DFT results

## single In atom adsorbed on clean orthorhombic NiSi(010) (Pnma axes, b shortest)
transition-state theory on r2SCAN+rVV10 results
remark: this method missed its lab check on barriers; probably depends on the cell's size; the thin slab distorts; the surface is metastable, as it has a lower form
jump rate per path along the easiest diffusion direction at 25 °C: 12000 s⁻¹
jump rate per path along the easiest diffusion direction at 100 °C: 550000 s⁻¹
jump rate per path along the easiest diffusion direction at 250 °C: 4.3e+07 s⁻¹
jump rate per path along the easiest diffusion direction at 400 °C: 4.8e+08 s⁻¹

## Nb, titanium–vacancy pair, most stable configuration on the diffusion path
r2SCAN results
remark: a rival form or path lies close; the same calculation in PBEsol missed its lab check
lowest eigenvalue of the elastic dipole tensor (positive for lattice expansion): -12.4 eV
intermediate principal elastic dipole component (sign convention: positive = expansive): -8.2 eV
largest principal value of the elastic dipole tensor (positive for lattice expansion): -8.2 eV